- 3C-SiC [F4̄3m, No. 216], silicon-site chromium (Cr_Si), 3C polytype, charge 0, spin 1, about Td symmetry, nucleus: C with 3 Si at 1.88 Å and 1 Cr at 1.95 Å, 1.95 Å from the atom with the most spin, mean of 4 alike: HSE06 isotropic ¹³C hyperfine coupling a -22.9 MHz, axial ¹³C hyperfine coupling b (A∥ = a + 2b) -1.47 MHz, net spin on the atom (in its Voronoi cell) -0.066 electrons, net s spin on the atom (in its PAW sphere) -0.008 electrons, net p spin on the atom (in its PAW sphere) -0.052 electrons